DFT results

CrTi3V2(PO4)6 (space group #146) | r2SCAN+U | NN P–O separation 1.50 Å | NN Ti–O separation 1.86 Å | NN Cr–O separation 1.94 Å | NN V–O separation 2.17 Å